Calculated properties

Q: What does r²SCAN+rVV10 with HSE06 band edges give for Fm-3m CaO(100) on I-42d CdGeAs2(110)?
A: The valence band step from CdGeAs2 to CaO is -1.82 eV and the conduction band step from CdGeAs2 to CaO is 3.04 eV.

Q: What does HSE06 give for P-4m2 InGaSb2(100) [zincblende (110)] on F-43m ZnTe(110) (remark: not checked against measurements)?
A: The valence band step from ZnTe to InGaSb2 is 0.94 eV and the conduction band step from ZnTe to InGaSb2 is -0.98 eV.

Q: What does r²SCAN+rVV10 with HSE06 band edges give for tetragonal InGaAs2(100) [zincblende (110)] on a hexagonal InGaO3(11-20) substrate?
A: The valence band step from InGaO3 to InGaAs2 is 3.07 eV and the conduction band step from InGaO3 to InGaAs2 is 0.33 eV.

Q: What does r²SCAN+rVV10 with HSE06 band edges give for trigonal BaMg2P2(0001) on a cubic AlSb(111)B substrate?
A: The valence band step from AlSb to BaMg2P2 is -0.06 eV and the conduction band step from AlSb to BaMg2P2 is 0.14 eV.

Task: estimate the r²SCAN+rVV10 with HSE06 band edges result for tetragonal MgSiAs2(001) on a rhombohedral CuInO2(11-20) substrate.
Answer: valence band step from CuInO2 to MgSiAs2 0.76 eV and conduction band step from CuInO2 to MgSiAs2 0.83 eV

Task: estimate the r²SCAN+rVV10 with HSE06 band edges result for trigonal La2O2S(0001) on a monoclinic Y2SiO5(10-1) substrate.
Answer: valence band step from Y2SiO5 to La2O2S 1.52 eV and conduction band step from Y2SiO5 to La2O2S -0.96 eV

Task: estimate the r²SCAN+rVV10 with HSE06 band edges result for tetragonal CaHCl(001) on a tetragonal Ba2SnO4(001) substrate.
Answer: valence band step from Ba2SnO4 to CaHCl -2.35 eV and conduction band step from Ba2SnO4 to CaHCl -1.84 eV

Task: estimate the r²SCAN+rVV10 with HSE06 band edges result for rhombohedral RbLaO2(0001) on a cubic Cs2TeBr6(111) substrate.
Answer: valence band step from Cs2TeBr6 to RbLaO2 1.65 eV and conduction band step from Cs2TeBr6 to RbLaO2 3.96 eV

Q: What does HSE06 give for tetragonal CdZnTe2(100) [zincblende (110)] on a tetragonal AgInTe2(110) substrate (remark: not checked against measurements)?
A: The valence band step from AgInTe2 to CdZnTe2 is -0.20 eV and the conduction band step from AgInTe2 to CdZnTe2 is 0.54 eV.

Q: What does HSE06 give for cubic ZnTe(110) on a tetragonal CuAlTe2(110) substrate, coincidence cell 2 (remark: this method missed its lab check)?
A: The valence band step from CuAlTe2 to ZnTe is -0.20 eV and the conduction band step from CuAlTe2 to ZnTe is -0.27 eV.

Task: estimate the r²SCAN+rVV10 with HSE06 band edges result for R3m GeTe(11-20) on Fm-3m MgS(100).
Answer: valence band step from MgS to GeTe 1.37 eV and conduction band step from MgS to GeTe -1.76 eV

Q: What does r²SCAN+rVV10 with HSE06 band edges give for Ibam Ba2ZnBi2(010) on P42/nmc HfO2(001)?
A: The valence band step from HfO2 to Ba2ZnBi2 is 5.03 eV and the conduction band step from HfO2 to Ba2ZnBi2 is -1.24 eV.

Task: estimate the HSE06 result for tetragonal CuInTe2(001) on a cubic GaSb(100) substrate, coincidence cell 2 (remark: not checked against measurements).
Answer: valence band step from GaSb to CuInTe2 -0.03 eV and conduction band step from GaSb to CuInTe2 0.15 eV

Q: What does r²SCAN+rVV10 with HSE06 band edges give for cubic Si(100) on an orthorhombic PbBr2(001) substrate?
A: The valence band step from PbBr2 to Si is 2.29 eV.

Task: estimate the r²SCAN+rVV10 with HSE06 band edges result for tetragonal CuInSe2(110) on a cubic LiI(110) substrate.
Answer: valence band step from LiI to CuInSe2 1.25 eV and conduction band step from LiI to CuInSe2 -2.97 eV

Q: What does r²SCAN+rVV10 give for tetragonal CuAlTe2(110) on a tetragonal InGaAs2(112) [zincblende (110)] substrate, coincidence cell 2 (remark: not checked against measurements)?
A: The valence band step from InGaAs2 to CuAlTe2 is 0.22 eV and the conduction band step from InGaAs2 to CuAlTe2 is 1.55 eV.